Computed values

With r2SCAN on HSE06 geometries, we obtain for the (V_N–C_N) defect complex in β-trisilicon tetranitride (charge +1, spin 1/2, on the N site with 3 Si at a mean 1.74 Å and the N site with 3 Si at a mean 1.74 Å, about C1 symmetry, nucleus: N with 3 Si at 1.72 to 1.74 Å, 2.8 Å from the atom with the most spin) (remark: this charge is never the stable one; in a test radical the isotropic part was over 25% off the all-electron value) a ¹⁴N isotropic hyperfine coupling constant of 7.23 MHz and a ¹⁴N dipolar HFCC A_dip (A∥ = A_iso + 2A_dip) of 1.66 MHz.

With HSE06, we obtain for Al_N in wurtzite aluminium nitride [P6_3mc] (charge +3, spin 1/2, about C1 symmetry, nucleus: N with 4 Al at 1.87 to 1.92 Å, 2.8 Å from the atom with the most spin) (remark: this charge is never the stable one) a ¹⁴N isotropic hyperfine coupling constant of 21.0 MHz, a ¹⁴N dipolar HFCC A_dip (A∥ = A_iso + 2A_dip) of 2.87 MHz, a ¹⁴N quadrupole coupling constant e²qQ/h of 0.37 MHz, an EFG asymmetry (V_xx − V_yy)/V_zz of 0.37, an integrated spin magnetization in the atom's Voronoi volume of 0.059 electrons and a net s-electron spin within the atom's projector augmented-wave sphere of 0.007 electrons.

Calculations on Fe_i in wurtzite gallium(III) nitride (charge +2, spin 2, about Cs symmetry, nucleus: N with 4 Ga at 1.97 to 2.00 Å, 2.45 Å from the atom with the most spin, mean of 2 alike) with DD-PBE0 on HSE06 geometries yield a ¹⁴N isotropic hyperfine coupling constant of 4.28 MHz, a ¹⁴N dipolar HFCC A_dip (A∥ = A_iso + 2A_dip) of 0.85 MHz, a ¹⁴N quadrupole coupling constant e²qQ/h of -0.59 MHz and an integrated spin magnetization in the atom's Voronoi volume of 0.050 electrons.

Calculations on V_N in hexagonal boron nitride (at the measured lattice, charge 0, spin 1/2, about Cs symmetry, nucleus: N with 3 B at 1.44 to 1.45 Å, 3.12 Å from the atom with the most spin) with HSE06 yield a ¹⁴N isotropic hyperfine coupling constant of 3.26 MHz, a ¹⁴N dipolar HFCC A_dip (A∥ = A_iso + 2A_dip) of 0.77 MHz, a ¹⁴N quadrupole coupling constant e²qQ/h of -0.10 MHz, an integrated spin magnetization in the atom's Voronoi volume of 0.017 electrons, a net s-electron spin within the atom's projector augmented-wave sphere of 0.001 electrons and a local p-channel spin population (PAW-sphere projection) of 0.008 electrons.

Calculations on Fe_Si in sinoite (disilicon dinitride oxide) (charge -1, spin 5/2, about C1 symmetry, nucleus: N with 2 Si at 1.67 to 1.68 Å and 1 Fe at 1.90 Å, 1.9 Å from the atom with the most spin) with HSE06 yield a ¹⁴N isotropic hyperfine coupling constant of 5.17 MHz, a ¹⁴N dipolar HFCC A_dip (A∥ = A_iso + 2A_dip) of 0.81 MHz, a ¹⁴N quadrupole coupling constant e²qQ/h of -1.32 MHz, an EFG asymmetry (V_xx − V_yy)/V_zz of 0.72, an integrated spin magnetization in the atom's Voronoi volume of 0.156 electrons and a net s-electron spin within the atom's projector augmented-wave sphere of 0.010 electrons.